Simulation summary

We ran DD-PBE0 on HSE06 geometries on substitutional vanadium on the Si site in 3C-silicon carbide (3C polytype, charge -1, spin 1, about Td symmetry, nucleus: V with 4 C at 2.02 Å, part of the defect and with the most spin) (remark: not checked against measurements) and found that its quadrupole coupling eQVzz/h of ⁵¹V is 0.00 MHz.